{"compound": "tetragonal Al₂MgGeN₄ (100)", "space_group": "I-42m", "system": "11.3 Å thick layer", "method": "N12-SX", "theoretical band gap [eV]": 1.01}
{"compound": "β-SnLi (001)", "system": "4.3 Å thick layer", "method": "DFT-HSE06", "theoretical band gap [eV]": 0.00, "measured": "bulk SnLi (P2/m): band gap 0 eV (metallic, no gap)"}